DFT results

Formula; Symmetry; System; experiment; Theory; Remark; Result
SrHfO3; Pnma; -; formation enthalpy -426.26 kcal/mol (298 K); r²SCAN; -; formation energy per atom -3.65 eV per atom
rosiaite-type calcium metaantimonate; -; electron self-trapping; -; r²SCAN; no self-trapped carrier was found; energy gain of the trapped state over the delocalized state 0.00 eV
HoCu4In; F-43m; (100) surface, ending in Ho over 2 Cu and, on the other side, ending in 2 Cu over In; -; r²SCAN; -; "averaged surface energy E_surf 1.66 J/m2; half the trace of the mean surface stress tensor (tensile positive) 2.3 N/m"
monoclinic CuInSeS; Cc, No. 9; In vacancy (V_In); -; r2SCAN with HSE06 band edges; further charges may be stable; "E(1+/1-) - E_VBM 0.26 eV; E_CBM - E(1+/1-) 0.75 eV; E(1-/3-) - E_VBM 0.65 eV; E_CBM - E(1-/3-) 0.35 eV"
monoclinic BaC2 (barium carbide); C2/c, No. 15; (10-1)-oriented surface, C termination above Ba, from the bulk band edges; -; r²SCAN; -; electron affinity 2.34 eV
orthorhombic Ti5Te; Cmmm, No. 65; -; -; r²SCAN; -; net spin moment 0.00 μ_B/atom
orthorhombic GaVO4 (gallium vanadate); Cmcm, No. 63; interstitial O (O_i); -; HSE; -; "E(1+/0) - E_VBM 1.65 eV; E_CBM - E(1+/0) 3.12 eV; E(0/2-) - E_VBM 3.43 eV; E_CBM - E(0/2-) 1.33 eV"
Mo0.75Mn0.25O2; P42/mnm; random alloy; -; r2SCAN+U; -; "mean nearest-neighbor Mo–O bond distance 2.01 angstrom; mean nearest-neighbor Mn–O bond distance 2.06 angstrom"
rhombohedral Zr5C3N2(0001) surface; R-3m, No. 166; half a layer of N termination above Zr, C and Zr; -; r²SCAN; -; vacuum work function 4.74 eV
tetragonal CuMg2InS4; I-42m, No. 121; F on the S site (F_S); -; r2SCAN with HSE06 band edges; -; "E(1+/0) - E_VBM 1.48 eV; E_CBM - E(1+/0) 0.93 eV; E(0/1-) - E_VBM 1.79 eV; E_CBM - E(0/1-) 0.61 eV"
wurtzite AlN; P63mc; W on Al's site; -; HSE; further charges may be stable; "ZPL position for electron capture by a center of charge +2 3.42 eV; relaxation energy for electron capture in charge state +2 0.81 eV; average phonon energy ⟨ħω⟩ for electron trapping at a defect of charge +2 98 meV; Huang–Rhys factor (lower bound) for electron capture in the +2 charge state 8.3; classical electron capture barrier ΔE_b (initial charge +2) 2.09 eV; emission peak energy for radiative electron capture in charge state +2 2.61 eV"
zinc-blende SiGe; F-43m; B on Si's site, an ordered alloy; -; HSE; B_Si(-1) can rearrange into a lower defect; magnetic moment (q = -1) 0 Bohr magnetons